Computed values

formula & symmetry & theory & result & experiment \\
\hline
CrFe4Co10Ge5 & R-3m & DFT-r2SCAN & DOS(E$_F$) 0.20 per eV per atom & - \\
intermetallic CrFe$_5$Rh$_6$ & Immm, #71 & DFT-r2SCAN & bulk resistivity times mean free path along the axis where the product is largest 22.6 ×10⁻¹⁶ Ω m²; transport spin polarisation 78 % & - \\
intermetallic VCoAl & Cmcm, #63 & DFT-r2SCAN & ΔE$_f$ -0.37 eV per atom & - \\
Cr2Pt8P & P4/mmm & DFT-r2SCAN & shortest Pt–P distance 2.43 angstrom; shortest Cr–Pt distance 2.74 angstrom & - \\
Mn2F7 & C2/c & r2SCAN+U+rVV10 & maximum sphere-projected spin moment 2.83 μB; energy by which the best altermagnetic configuration is favored over the best non-altermagnetic one -68 meV per magnetic atom & - \\
intermetallic MnPd$_9$Ga$_2$ & P4/mmm, #123 & DFT-r2SCAN & ΔE$_f$ -0.42 eV per atom & - \\
Li$_2$O (lithium oxide) & P4$_2$/mnm, #136 & DFT-HSE06 & calculated bandgap energy 5.21 eV & Li2O (Fm-3m): band gap = 8.0 eV (single crystal) \\
intermetallic YAg$_5$Zn$_2$ & Immm, #71 & DFT-r2SCAN & L* value 88; CIE 1976 a* coordinate -1; CIE b* 12; C* (CIELAB color) 12 & - \\